Calculated properties

With DFT-LDA, we obtain for a nanosheet of Cd1 O4 Pb3 a computed smallest direct gap of 1.849 eV.